{"compound": "TaNbAu₃", "space_group": "Cmcm, No. 63", "method": "r2SCAN+SOC", "remark": "doubtful: it includes the strain energy of another functional's geometry", "energy of formation [eV per atom]": -0.1}